Calculated properties

Compound  Symmetry  System  Method  Remark  Result
GaAlAs2:Se (P-4m2, [Se] = 6.8×10²⁰ cm⁻³, 3.12% of As sites)  -  ordered alloy, periodic array of neutral dopants, at the undoped r2SCAN lattice, no spin-orbit coupling  TASK on r²SCAN geometries  not checked against measurements  ΔE_VBM (doped minus undoped, host cores aligned) -0.072 eV; VBM spectral weight 98 %; Se character at the top of the valence band 1.4 %; change in CBM energy due to doping, with the host atom cores as reference -0.084 eV; fraction of spectral weight preserved at the conduction band edge 97 %; Se character of the CBM 2.3 %
In-Ga-Zn oxide (amorphous, 3:1:2 metal atomic ratio)  -  O atom (bonded to 2 In and 2 Zn; 3.42 Å from the defect) at an O vacancy holding one H (charge -1; as H on metal; the missing O was bonded to 1 In, 1 Ga and 2 Zn; nearest metals Ga at 2.0 Å, Zn at 2.1 Å, Zn at 2.1 Å, In at 2.5 Å and Ga at 3.3 Å)  HSE06 on r²SCAN geometries  such values missed their lab check; a learned potential made the glass; it may ionize in a larger cell; metals trap two of the electrons, and in HSE06 such forms are almost never as stable as charge +1; the sign means little, as η is near 1  ¹⁷O C_Q -1.75 MHz
diffusion of the substitutional Si–V_Ni complex along the [1-10]-axis Σ3 (111) symmetric tilt grain boundary of NiAl (CsCl type)  -  -  DFT (r2SCAN)  not checked against measurements; the defect's lowest form includes an antisite, and might come apart  ΔE_seg (reference: same defect in bulk NiAl, negative = segregation favored) -1.29 eV
(001)-oriented tetragonal PbZr0.5Ti0.5O3 film (P4mm) sandwiched between shorted oxygen-terminated IrO2(101) electrodes  -  11 cation planes thick, ending in (Zr,Ti)O2, ordered alloy, rutile IrO2 strained to fit the film, abrupt single-domain model  LDA on r²SCAN+rVV10 geometries  the same calculation in HSE06 missed its lab check; the electrode is strained by up to 5.9%; an electrode reconstructed  electron barrier height for polarization directed away from the interface 1.57 eV; electron barrier height for polarization directed toward the interface 0.52 eV; φBp at the interface where P points from the electrode into the film 0.77 eV; hole Schottky barrier height with polarization pointing toward the interface 1.82 eV
amorphous InGaZnO4 with a low mass density of 5.53 g cm⁻³  -  O atom (neighbours Ga at 1.85 Å (which has 4 O), Zn at 2.06 Å (5 O), In at 2.18 Å (5 O); 1.74 Å from the defect) at an O vacancy (charge +2; the missing O was bonded to 2 In and 2 Zn; nearest metals In at 2.0 Å, Zn at 2.5 Å, In at 2.6 Å, Zn at 3.1 Å and Zn at 3.3 Å), 1 eV broadening, energy scale calibrated to ZnO's measured peak  r²SCAN with a full core hole  such values missed their lab check; a learned potential made the glass; includes a lasting rearrangement of the glass  O K-edge absorption onset at a cross section of 0.25 Mb 531.59 eV; center of gravity of the O K-edge absorption from 528 to 548 eV 538.27 eV; energy position of peak 1 of 3 in the O K-edge X-ray absorption near-edge structure 534.2 eV; energy of the 2nd of 3 maxima in the oxygen K-edge X-ray absorption spectrum 540.3 eV; position of the 3rd of 3 oxygen K-edge X-ray absorption peaks 544.0 eV
β-Ga2O3(010), bare and reconstructed  -  recoil ejection of Ga from the surface, kick along the outward normal to the Ga atom, which has 4 Ga-O bonds to the surface and lies 0.29 Å below the highest atom, 1.37 nm² cell at 0 K  r²SCAN+rVV10 on r²SCAN geometries  not checked against measurements  unrelaxed removal energy of neutral Ga (all atoms fixed) 11.38 eV
the aqueous cleavage of the Si-O bond of Si(OH)3-OAs(OH)2 (a cluster model of arsenic-doped oxide) by water (helped by NH3)  -  3 further explicit waters, etchant at 1 mol/L, associative path  r²SCAN-D4/SMD//B3LYP-D4  this method missed its lab check; the change with temperature is unreliable  lg(k/s⁻¹) per bond from Eyring theory at 80 °C and c(etchant) = 1 mol/L 4.6
anatase TiO2 supercell of 16 formula units with 1 Y and 1 V substituting for Ti  -  lowest arrangement found, stress-free, space group P1  r²SCAN+rVV10  not checked against measurements  calculated energy gap 2.26 eV
reaction of the OH⁻ anion with In(OH)2(H2O)–AsH2 (model compound for InAs) that cleaves the In–As linkage in water  -  2 further explicit waters, etchant at 1 mol/L, hydrolysis  LC-ωPBE-D3(BJ)/SMD//B3LYP-D4  this method missed its lab check; no saddle was found, so a constrained structure stands in for it; includes the metal's uptake of water; the metal may hold too few waters  G(TS1) − G(separated reactants) for In-O formation and In-As cleavage at 25 °C 60.8 kJ mol⁻¹
amorphous In-Ga oxide (In:Ga = 1:5)  -  In atom (bonded to 6 O at 2.01 to 2.52 Å), defect-free, quenched sample 3  r²SCAN with semicore states  such values missed their lab check, which had only other elements; a learned potential made the glass  quadrupole coupling constant C_Q of ¹¹⁵In -390 MHz
gas-phase dissociative ionization e⁻ + CrCp(OH) → CrCp + OH⁺ + 2 e⁻  -  -  PBE0-D3(BJ)//ωB97X-D3(BJ)  not checked against measurements  thermochemical threshold Eth(0 K) 17.33 eV
In-Ga-Zn oxide (amorphous, 2:3:1 metal atomic ratio)  -  In atom (bonded to 6 O at 2.09 to 2.30 Å), defect-free, quenched sample 6  r²SCAN with semicore states  such values missed their lab check, which had only other elements; a learned potential made the glass  quadrupole coupling constant C_Q of ¹¹⁵In 141 MHz
hydroxylated anatase-phase TiO2 (001), terminal OH site density 4.7 per nm²  -  reaction OH* + HCOOH → O2CH* + H2O (surface group's replacement), 1.28 nm² cell  ωB97M-V//r²SCAN+rVV10  not checked against measurements; a higher saddle may lie on the way; the saddle covers only a later part of the step  activation barrier from the adsorbed state 0.17 eV; saddle-point energy relative to the separated reactants -0.61 eV; overall reaction barrier, maximum energy rise from any state to a subsequent state, including product desorption 0.72 eV
amorphous In-Ga oxide (In:Ga = 2:1)  -  O atom (bonded to 3 In and 1 Ga at 1.92 to 2.39 Å), defect-free, quenched sample 5  r²SCAN with semicore states  such values missed their lab check; a learned potential made the glass  ¹⁷O C_Q 2.57 MHz
polar Pca2₁ phase of Hf0.5Zr0.5O2 with 3.12 cat.% Ba and compensating vacancies on 1.56% of O sites  -  (001) film at -3% biaxial strain, one quasi-random Zr16Hf15BaO63 cell, uniform polarization reversal with oxygen crossing the cation planes, through Pbcm  DFT (r2SCAN)  the same calculation in r2SCAN+rVV10 missed its lab check; real films switch at far lower fields  forward-switching intrinsic Ec, from the steepest gradient of the energy–polarization path 17.3 MV/cm; intrinsic coercive field from the maximum slope of the switching path, backward 18.9 MV/cm
a-Ga-Zn-O (cation ratio Ga:Zn = 5:1)  -  Ga atom (bonded to 4 O; 2.54 Å from the defect) at interstitial H (charge +1; as a hydroxyl; nearest metals Ga at 2.4 Å, Ga at 2.5 Å, Ga at 2.5 Å, Zn at 3.0 Å and Ga at 3.1 Å)  DFT (r2SCAN)  not checked against measurements; a learned potential made the glass; without the cell's charged background, about 0.2 eV higher per unit of positive charge; with the core hole its sign may differ  initial-state ΔBE(Ga 1s) vs. the Ga mean in the defect-free film 0.45 eV; Ga 1s binding energy shift in the initial-state approximation, relative to the same atom without the defect 0.26 eV
otherwise H-terminated diamond (110) surface  -  reaction Cl* + H* → HCl(g) (recombinative desorption) at two bonded surface atoms (C-Cl and C-H), 1.07 nm² cell  r²SCAN+rVV10  not checked against measurements  reaction energy ΔEr to the isolated products 2.43 eV; energy of reaction to the adsorbed products (desorption not included) 2.24 eV; desorption energy E_des (gaseous product) 0.19 eV
monoclinic HfO2  -  complex of S substituting for O and Ti substituting for Hf, charge 0, on the O site with 4 Hf at 2.14 to 2.25 Å, atom: S with 1 Ti at 2.29 Å, 3 Hf at 2.48 to 2.49 Å and 6 O at 2.72 to 2.93 Å, part of the defect  DFT (r2SCAN)  -  S Bader charge q (ground state) -1.06 e
beta-N4Si3  P6_3/m  complex of Hf substituting for Si and Mg substituting for Si, net spin 1 μB at charge -1 and 0 μB at charge -2  hybrid DFT (HSE06)  such values missed their lab check  PL band width W(0 K) for electron capture by the -1 state 0.58 eV; spectral width of the emission at T = 0 K (h⁺ capture, initial q = -2) 0.52 eV
monoclinic O2Zr  -  complex of Y substituting for Zr and the H interstitial, charge +1, spin 1/2, about C1 symmetry, nucleus: Zr with 7 O at 2.06 to 2.31 Å, 2.13 Å from the atom with the most spin  PBEsol on HSE06 geometries  a lower, rearranged state exists; the sign means little, as η is near 1  CQ(⁹¹Zr) -24.6 MHz
non-crystalline Ta2O5  -  one Ne atom, at one cell's bottleneck, in a ring of 5 Ta and 5 O atoms, centred 1.82 Å from the nearest atom of the undisturbed glass, closest contact Ne to O 2.48 Å  r²SCAN+rVV10  a learned potential made the glass; the top is approximate, as no saddle converged  site-to-site jump distance across the barrier 5.5 Å; maximum displacement of any glass atom between the initial and final states of the hop 0.1 Å; single-hop migration barrier from the shallower site (coarser settings) 0.43 eV; ΔE‡ for that one hop from the deeper to the shallower site (coarser settings) 0.55 eV
RhSi  Pnma  Au interstitial  PBEsol on r²SCAN geometries  not checked against measurements; it pushes an atom of Rh off its site  E_sol(Au) vs. bulk Au 3.87 eV
AsGa  -  Pd substituting for Ga, charge 0, spin 3/2, about Td symmetry, nucleus: Ga with 4 As at 2.45 to 2.46 Å, 3.99 Å from the atom with the most spin, mean of 12 alike  hybrid DFT (HSE06)  the ground state is unsure; the isotropic part lacks core polarization  isotropic hyperfine parameter a(⁶⁹Ga) 7.27 MHz; dipolar hyperfine coupling T(⁶⁹Ga) (A∥ = A_iso + 2T) 2.00 MHz
a Si dangling bond (backed by two Ge and one O) near the interface of HfO2/SiO2 on Si0.75Ge0.25(001) strained to Si  -  0.4 Å into the Si0.75Ge0.25 from interface 4, the lower (001) face of Si0.75Ge0.25 against SiO2, total charge 0, reaction: Si• + HF → Si-F + H  hybrid DFT (HSE06)  one path at one site in one model; the molecule starts bonded to another atom; the released atom ends up bonded, not free; an end point may not be fully relaxed; the path dips below its start; not checked against measurements  initial-state energy relative to the isolated neutral dangling bond and gas-phase HF -0.61 eV